Calculated properties

## ScAgCuIn (space group F-43m)
MGGAC results
density of states within about 0.2 eV of the Fermi energy: 0.357 states/eV per atom
average band velocity magnitude at EF: 6.139 10⁵ m/s

## VP4 (space group C2/m)
r2SCAN-L results
density of states within about 0.2 eV of the Fermi energy: 0.421 states/eV per atom

## BaRhTeO6, thin (11-20)-oriented layer, ≈8-Å-thick layer, indices in the ordered crystal's lattice basis
r²SCAN results
density of states within about 0.2 eV of the Fermi energy: 0.205 states/eV per atom
spin polarization ratio near the Fermi energy: -99.90 %
largest local magnetic moment (spin contribution): 0.608 μB

## ScPd7Ge2 (space group I4/mmm)
r²SCAN results
density of states within about 0.2 eV of the Fermi energy: 0.315 states/eV per atom

## Ti2Au2C (space group R-3m), (10-11) surface, d_slab = 5.2 Å
r²SCAN results
density of states within about 0.2 eV of the Fermi energy: 0.454 states/eV per atom

## Nb2B3 (space group Cmcm), (001) surface, 7.8 Å film
vdW-DF-C09 results
density of states within about 0.2 eV of the Fermi energy: 0.300 states/eV per atom

## TiPd2 (space group I4/mmm), (001) surface, d_slab = 8.6 Å
r²SCAN results
density of states within about 0.2 eV of the Fermi energy: 0.893 states/eV per atom

## MgTiAu4 (space group P4/mmm), (110) surface, 7.2 Å film
HSE results
density of states within about 0.2 eV of the Fermi energy: 0.542 states/eV per atom

## YNi2In (space group P63/mmc)
rMS-RPBEl results
density of states within about 0.2 eV of the Fermi energy: 0.693 states/eV per atom

## Fe4Co3 (space group R-3m)
r²SCAN results
density of states within about 0.2 eV of the Fermi energy: 0.390 states/eV per atom
spin polarization ratio near the Fermi energy: -31.88 %
largest local magnetic moment (spin contribution): 3.016 μB

## Ba2NiCu (space group R3m), (11-20) surface, d_slab = 8.6 Å
r2SCAN+rVV10 results
density of states within about 0.2 eV of the Fermi energy: 0.799 states/eV per atom

## Ba6Mg2In (space group Fmmm), (100) surface, 12.1 Å film
r²SCAN results
density of states within about 0.2 eV of the Fermi energy: 1.037 states/eV per atom

## La2Ni2Ga (space group Cmmm), (110) surface, d_slab = 11.3 Å
r2SCAN-L results
density of states within about 0.2 eV of the Fermi energy: 0.751 states/eV per atom

## V2Ru, (0001) film, about 13 Å thick ({111} on the underlying cubic axes), with Ta for the outermost V
HISS results
density of states within about 0.2 eV of the Fermi energy: 0.548 states/eV per atom

## Sr3Zn2Sn4 (space group C2/m), (110) surface, d_slab = 8.7 Å
GGA-PBEsol results
density of states within about 0.2 eV of the Fermi energy: 0.511 states/eV per atom

## CaMgSb (space group I4/mmm)
DFT-LDA results
density of states within about 0.2 eV of the Fermi energy: 0.257 states/eV per atom